Simulation summary

In experiments on TiO2 (anatase, I41/amd), the ionisation energy is 7.3 eV (valence band maximum relative to vacuum). Within HSEsol, the anatase TiO2(100) surface (3.8 Å thick) is found to have a VBM depth below vacuum of 8.57 eV. A sheet of rhombohedral AuBiAsBr (R3m) (3L) was studied in PBE+D3(BJ) (remark: doubtful), where its workfunction equals 5.46 eV.